Computed values

formula & space group & case & functional & remark & result \\
\hline
Mg3Pd & P63cm & neutral Pd vacancy, 24-atom cell, Mg-rich & HSE06 & doubtful: it includes the strain energy of another functional's geometry & formation energy 0.64 eV \\
ordered MoS0.5Te1.5 & C2/m & nanosheet, 3 layers & GW (G0W0@PBEsol) & - & computed smallest direct gap 1.305 eV \\
Y2BiO2 & I4/mmm & Cr substituting for Bi, 1 in 5 & r2SCAN+rVV10 & - & net spin moment of the cell 4.005 μB; largest spin moment on one atom 4.544 μB \\
HfPdTe4 & P-3m1 & - & HSE06 & doubtful & density of states within about 0.4 eV of the Fermi level 0.238 states/eV per atom \\
Pb2ZrSnO6 & R3 & - & LDA & - & energy of mixing from PbSnO3 and PbZrO3 in the R3c structure -18.68 meV/atom \\
MgLa2Y & C2/m & Sn at the Mg position (SnMg), 1 in 8 & GGA-PBEsol & - & density of states within about 0.4 eV of the Fermi level 1.171 states/eV per atom \\
face-centered cubic gold & - & Hf at a substitutional site (HfAu), 1 in 27 & HSE06 & - & density of states within about 0.4 eV of the Fermi level 0.294 states/eV per atom \\
dicobalt silicide (Co2Si) & Pnma & Li at the Co position (LiCo) (site 1 of 2), 1 in 16 & PBEsol+DMFT & - & largest lasting moment of a d shell in the paramagnet 0.330 μB; largest instantaneous moment of a d shell 1.409 μB \\
monazite-type lanthanum vanadate & - & Ce at the La position (Ce_La), 1 in 4 & GGA-PBEsol & - & lattice constant a 6.646 Å; lattice constant b 7.225 Å; lattice constant c 8.299 Å; mean distance from the doped site to its 9 nearest neighbours 2.547 Å; change in volume per atom -0.805 % \\
Sr2Pt5Ag5 & Pmmm & Ni at the Pt position (NiPt) (next to 5 Ag and 3 Pt), 1 in 10 & r²SCAN & - & density of states within about 0.4 eV of the Fermi level 0.400 states/eV per atom \\
Ta2Nb2W7Mo & P3m1 & Zr substituting for Nb (14-fold site), 1 in 6 & PET-MAD-S 1.6 (machine-learned potential) & - & substitution energy 0.39 eV \\
CrAlSe3 & Cmc21 & - & rev-vdW-DF2 & - & magnetic moment 0.60 μB/atom \\
InGa5Te3Se3 & Cm & - & rVV10 & - & hole mass (harmonic mean over directions) 0.192 m_e; shear modulus (Hill average) 14.90 GPa; Young's modulus (Hill average) 37.56 GPa; Poisson's ratio (Hill average) 0.261 \\
Mo2Ru3Ni & P3m1 & - & HSE12s & - & computed band gap 0.00 eV \\
ordered ZnSn0.5Ge0.5As2 & I-4 & (100) facet, 14.4 Å film & HSEsol & - & ionization potential 5.40 eV \\
tantalum pentoxide (Ta2O5) & Pmmn & Mn at the Ta position (MnTa), 12.5% Mn & PBEsol+DMFT & - & largest lasting moment of a d shell in the paramagnet 2.383 μB; largest instantaneous moment of a d shell 2.754 μB \\